{"formula": "AlYF6", "sg": "Fm-3m, #225", "case": "(001) in-plane biaxial strain of -1.5%", "xc": "r²SCAN", "static dielectric constant ε0": 5.1}